First-principles data

| Formula | Space group | Case | Method | Remark | Result |
|---|---|---|---|---|---|
| Cu$_3$Sn | Pm$\bar{3}$m, #221 | (111) surface plane, slab thickness = 11.0 Å | DFT-HSE06 | doubtful: it includes the strain energy of another functional's geometry | surface energy 0.76 J/m2 |
| In$_6$N$_5$As | P31m, #157 | neutral As on the In site (As$_\text{In}$) (site 1 of 3), 36 atoms per supercell, pure elements as reference | MS-B86bl | doubtful: it includes the strain energy of another functional's geometry | formation energy 1.96 eV |
| TiSi | Cmcm, #63 | (010) surface plane, slab thickness = 4.7 Å | HSE12s | - | density of states within about 0.2 eV of the Fermi level 0.222 states/eV per atom |
| Hf3NbPt4Ge4 | Pm | - | DFT-r2SCAN | - | formation energy -0.88 eV/atom |
| MgGa2SeSTe2 | P1 | - | DFT-r2SCAN | - | transverse speed of sound in a polycrystal 2.057 km/s; elastic Debye temperature 223.8 K |
| Ge$_2$Bi$_3$SbTe$_8$ | P1, #1 | neutral Ge on the Te site (Ge$_\text{Te}$) (site 8 of 8), 28 atoms per supercell, pure elements as reference | DFT-HSE06 | doubtful: it includes the strain energy of another functional's geometry | formation energy 2.17 eV |
| Ba$_4$CaZn | P4/mmm, #123 | - | rev-vdW-DF2 | - | density of states within about 0.4 eV of the Fermi level 1.454 states/eV per atom |
| Tl3In3Ga2C6 | Pm | - | PET-MAD-S 1.6 (machine-learned potential) | - | volume 17.1 Å³/atom |